DFT results

| formula | symmetry | case | functional | result |
|---|---|---|---|---|
| MgPt2In | P4/mmm | mercury-on-indium substitution, 1 in every 8 substituted | HSE06 | D(E) averaged from about 0.4 eV below to about 0.4 eV above EF 0.211 states/eV per atom |
| IrRhNi2 | I-4m2 | - | PBEsol | D(E) averaged from about 0.4 eV below to about 0.4 eV above EF 1.334 states/eV per atom |
| ordered AgGaS0.5Se1.5 | P1 | - | r2SCAN | D(E) averaged from about 0.4 eV below to about 0.4 eV above EF 0.135 states/eV per atom |
| CuMn2Se4 | Fd-3m | neutral manganese on the copper site, 28-site supercell | r²SCAN+rVV10 | D(E) averaged from about 0.4 eV below to about 0.4 eV above EF 0.369 states/eV per atom; spin polarisation of the electronic states near the Fermi level 95.49 %; net spin magnetisation per cell 34 μ_B; largest atomic spin magnetic moment 4.227 μ_B |
| Ir2Rh | P4/mmm | - | r2SCAN | D(E) averaged from about 0.4 eV below to about 0.4 eV above EF 1.020 states/eV per atom |
| Heusler ZrAu2In | Fm-3m | - | HSE06 | D(E) averaged from about 0.4 eV below to about 0.4 eV above EF 0.274 states/eV per atom |
| Ag2MnSnS4 | I-42m | lead-on-tin substitution, 1 in every 4 substituted | AM05 | D(E) averaged from about 0.4 eV below to about 0.4 eV above EF 0.239 states/eV per atom; spin polarisation of the electronic states near the Fermi level 53.74 %; net spin magnetisation per cell 17.96 μ_B; largest atomic spin magnetic moment 4.099 μ_B |
| MnRuNiAl | F-43m | - | r²SCAN+rVV10 | D(E) averaged from about 0.4 eV below to about 0.4 eV above EF 0.519 states/eV per atom; spin polarisation of the electronic states near the Fermi level 76.85 %; largest atomic spin magnetic moment 3.461 μ_B |
| Pt2BiSb | P-6m2 | neutral O interstitial, 32-atom cell | HSE06 | D(E) averaged from about 0.4 eV below to about 0.4 eV above EF 0.413 states/eV per atom |
| NbVMo8Si6 | C2 | neutral Si vacancy (next to 8 Mo and 2 Si), 32-atom cell | r²SCAN+SOC | D(E) averaged from about 0.4 eV below to about 0.4 eV above EF 0.636 states/eV per atom |
| NaBa2Ta3O9 | P-3m1 | neutral native tantalum interstitial, 30-site supercell | rev-vdW-DF2 | D(E) averaged from about 0.4 eV below to about 0.4 eV above EF 0.233 states/eV per atom |
| Ti2CoAl2 | I4mm | neutral Ti-on-Co antisite, 25-atom cell | LDA | D(E) averaged from about 0.4 eV below to about 0.4 eV above EF 0.896 states/eV per atom |
| TiMo3N4 | P63/mmc | carbon-on-nitrogen substitution (next to 6 Mo), dopant: C, 4.17% | HSE06 | D(E) averaged from about 0.4 eV below to about 0.4 eV above EF 0.373 states/eV per atom |
| Y3Ag3Al7Ge | P1 | far configuration | PBEsol | D(E) averaged from about 0.4 eV below to about 0.4 eV above EF 0.390 states/eV per atom |
| Na2CuN | P4/mmm | - | vdW-DF-cx | D(E) averaged from about 0.4 eV below to about 0.4 eV above EF 0.309 states/eV per atom |
| Ta2NbWC2 | P3m1 | neutral native tungsten interstitial, 24-site supercell | HISS | D(E) averaged from about 0.4 eV below to about 0.4 eV above EF 0.318 states/eV per atom |